Formula	System	Functional	Remark	Initial-state O 1s core-level binding energy shift relative to the O average in the defect-free film [eV]	O 1s binding energy shift without final-state effects, relative to the same atom in the absence of the defect [eV]
melt-quenched amorphous InGaZnO4 (quench rate 270 K/ps)	O atom (bonded to 3 In and 1 Ga; 3.01 Å from the defect) at an O vacancy with one H 3.6 Å away (charge -1; as H on metal; the missing O was bonded to 2 In and 1 Ga; the metals nearest to the vacant site are Zn at 1.5 Å, In at 1.9 Å, Zn at 2.1 Å, Zn at 2.6 Å and Ga at 3.0 Å)	DFT (r2SCAN)	not checked against measurements; a learned potential made the glass; metals trap two of the electrons, and in HSE06 such forms are almost never as stable as charge +1; includes a lasting rearrangement of the glass; without the cell's charged background, about 0.2 eV higher per unit of positive charge; with the core hole its sign may differ	0.63	0.12
amorphous In-Ga-O with In:Ga = 2:1	O atom (bonded to 2 In and 2 Ga; 3.35 Å from the defect) at an O vacancy (charge +2; the missing O was bonded to 2 In and 1 Ga; nearest metals Ga at 2.6 Å, In at 2.6 Å, In at 2.8 Å, In at 3.2 Å and In at 3.4 Å)	DFT (r2SCAN)	not checked against measurements; a learned potential made the glass; includes a lasting rearrangement of the glass; without the cell's charged background, about 0.2 eV higher per unit of positive charge; with the core hole its sign may differ	0.82	0.36
amorphous In-Ga-O with In:Ga = 3:1	O atom (bonded to 4 In; 3.37 Å from the defect) at an O vacancy holding two H (charge 0; as two H on metals; the missing O was bonded to 3 In and 1 Ga; nearest metals Ga at 2.1 Å, In at 2.2 Å, In at 2.2 Å, In at 2.3 Å and In at 3.6 Å)	DFT (r2SCAN)	not checked against measurements; a learned potential made the glass; with the core hole its sign may differ	-0.26	-0.04
amorphous Ga-Zn-O with Ga:Zn = 1:5	O atom (bonded to 1 Ga and 3 Zn; 3.65 Å from the defect) at interstitial H (charge +1; as a hydroxyl; nearest metals Zn at 2.5 Å, Zn at 2.6 Å, Zn at 2.6 Å, Zn at 2.7 Å and Zn at 2.7 Å)	DFT (r2SCAN)	not checked against measurements; a learned potential made the glass; includes a lasting rearrangement of the glass; without the cell's charged background, about 0.2 eV higher per unit of positive charge; with the core hole its sign may differ	0.45	0.22
a-InGaZnO (In:Ga:Zn = 2:3:1)	O atom (bonded to 1 In and 2 Ga; 2.56 Å from the defect) at an O vacancy with one H 2.9 Å away (charge -1; as H on metal; the missing O was bonded to 1 In and 2 Ga; the metals nearest to the vacant site are Ga at 1.4 Å, Ga at 1.6 Å, In at 2.2 Å, Ga at 2.8 Å and Ga at 3.5 Å)	DFT (r2SCAN)	not checked against measurements; a learned potential made the glass; metals trap two of the electrons, and in HSE06 such forms are almost never as stable as charge +1; without the cell's charged background, about 0.2 eV higher per unit of positive charge; with the core hole its sign may differ	-0.56	-0.36
a-InGaZnO (In:Ga:Zn = 2:1:2)	O atom (bonded to 2 In and 2 Zn; 3.54 Å from the defect) at an O vacancy with one H 2.2 Å away (charge -1; as H on metal; the missing O was bonded to 3 In and 1 Ga; the metals nearest to the vacant site are Ga at 1.6 Å, In at 2.2 Å, In at 2.5 Å, In at 2.5 Å and Ga at 3.4 Å)	DFT (r2SCAN)	not checked against measurements; a learned potential made the glass; it may ionize in a larger cell; metals trap two of the electrons, and in HSE06 such forms are almost never as stable as charge +1; without the cell's charged background, about 0.2 eV higher per unit of positive charge; with the core hole its sign may differ	0.33	0.19
a-InGaZnO (In:Ga:Zn = 4:1:1)	O atom (bonded to 1 In, 1 Ga and 1 Zn; 3.55 Å from the defect) at interstitial H (charge -1; as a hydroxyl; nearest metals In at 2.6 Å, In at 2.7 Å, In at 2.7 Å, In at 2.7 Å and In at 2.7 Å)	DFT (r2SCAN)	not checked against measurements; a learned potential made the glass; the structure isn't a minimum in HSE06; it may ionize in a larger cell; metals trap two of the electrons, and in HSE06 such forms are almost never as stable as charge +1; without the cell's charged background, about 0.2 eV higher per unit of positive charge; with the core hole its sign may differ	0.38	0.04
a-InGaZnO (In:Ga:Zn = 1:4:1)	O atom (bonded to 3 In; 2.35 Å from the defect) at interstitial H (charge +1; as a hydroxyl; nearest metals Ga at 2.4 Å, In at 2.7 Å, Ga at 3.0 Å, Zn at 3.1 Å and Ga at 3.4 Å)	DFT (r2SCAN)	not checked against measurements; a learned potential made the glass; without the cell's charged background, about 0.2 eV higher per unit of positive charge; with the core hole its sign may differ	-0.45	0.34
amorphous In-Ga-Zn oxide (In:Ga:Zn = 2:1:3)	O atom (bonded to 2 In and 1 Zn; 3.33 Å from the defect) at interstitial H (charge -1; as a hydroxyl; nearest metals In at 2.5 Å, In at 2.5 Å, Zn at 2.9 Å, In at 2.9 Å and Zn at 3.0 Å)	DFT (r2SCAN)	not checked against measurements; a learned potential made the glass; metals trap two of the electrons, and in HSE06 such forms are almost never as stable as charge +1; includes a lasting rearrangement of the glass; without the cell's charged background, about 0.2 eV higher per unit of positive charge; with the core hole its sign may differ	-0.57	-0.03
amorphous Ga-Zn-O with Ga:Zn = 1:2	O atom (bonded to 2 Ga and 2 Zn; 2.79 Å from the defect) at an O vacancy holding one H (charge +1; as H on metal; the missing O was bonded to 1 Ga and 2 Zn; nearest metals Ga at 1.7 Å, Zn at 2.0 Å, Zn at 2.1 Å, Ga at 3.0 Å and Zn at 3.4 Å)	DFT (r2SCAN)	not checked against measurements; a learned potential made the glass; without the cell's charged background, about 0.2 eV higher per unit of positive charge; with the core hole its sign may differ	0.95	0.14
amorphous In-Ga-O with In:Ga = 1:1	O atom (neighbours Ga at 2.01 Å (which has 4 O), In at 2.17 Å (5 O), In at 2.19 Å (6 O), In at 2.22 Å (5 O); 1.63 Å from the defect) at an O vacancy (charge +2; the missing O was bonded to 4 In; nearest metals In at 2.1 Å, In at 2.2 Å, In at 2.2 Å, In at 2.2 Å and Ga at 3.4 Å)	DFT (r2SCAN)	not checked against measurements; a learned potential made the glass; without the cell's charged background, about 0.2 eV higher per unit of positive charge; with the core hole its sign may differ	0.80	0.97
a-InGaZnO (In:Ga:Zn = 3:2:1)	O atom (bonded to 3 In and 1 Zn; 3.34 Å from the defect) at an O vacancy holding one H (charge -1; as H on metal; the missing O was bonded to 1 In, 1 Ga and 2 Zn; nearest metals Ga at 1.8 Å, Zn at 2.1 Å, In at 2.4 Å, Zn at 2.7 Å and Ga at 3.2 Å)	DFT (r2SCAN)	not checked against measurements; a learned potential made the glass; it may ionize in a larger cell; metals trap two of the electrons, and in HSE06 such forms are almost never as stable as charge +1; without the cell's charged background, about 0.2 eV higher per unit of positive charge; with the core hole its sign may differ	0.10	0.38
amorphous Ga-Zn oxide (Ga:Zn = 1:1)	O atom (bonded to 2 Ga and 1 Zn; 1.75 Å from the defect) at interstitial H (charge +1; as a hydroxyl; nearest metals Ga at 2.4 Å, Zn at 2.4 Å, Ga at 2.7 Å, Ga at 2.7 Å and Zn at 2.9 Å)	DFT (r2SCAN)	not checked against measurements; a learned potential made the glass; includes a lasting rearrangement of the glass; without the cell's charged background, about 0.2 eV higher per unit of positive charge; with the core hole its sign may differ	0.16	0.29
amorphous In-Zn-O with In:Zn = 2:1	O atom (bonded to 4 In; 2.77 Å from the defect) at an O vacancy holding one H (charge +1; as H on metal; the missing O was bonded to 3 In and 1 Zn; nearest metals In at 2.1 Å, In at 2.2 Å, In at 2.5 Å, Zn at 2.7 Å and In at 3.6 Å)	DFT (r2SCAN)	not checked against measurements; a learned potential made the glass; includes a lasting rearrangement of the glass; without the cell's charged background, about 0.2 eV higher per unit of positive charge; with the core hole its sign may differ	0.17	0.23
a-Ga2O3	O atom (bonded to 3 Ga; 3.35 Å from the defect) at interstitial H (charge +1; as a hydroxyl; nearest metals Ga at 2.4 Å, Ga at 2.5 Å, Ga at 2.5 Å, Ga at 2.6 Å and Ga at 3.0 Å)	DFT (r2SCAN)	not checked against measurements; a learned potential made the glass; without the cell's charged background, about 0.2 eV higher per unit of positive charge; with the core hole its sign may differ	0.13	0.06
amorphous Ga-Zn-O with Ga:Zn = 2:1	O atom (bonded to 1 Ga and 2 Zn; 3.08 Å from the defect) at an O vacancy holding one H (charge +1; as H on metal; the missing O was bonded to 2 Ga and 1 Zn; nearest metals Ga at 1.9 Å, Zn at 2.0 Å, Ga at 2.5 Å, Ga at 2.5 Å and Zn at 3.5 Å)	DFT (r2SCAN)	not checked against measurements; a learned potential made the glass; includes a lasting rearrangement of the glass; without the cell's charged background, about 0.2 eV higher per unit of positive charge; with the core hole its sign may differ	-0.02	0.04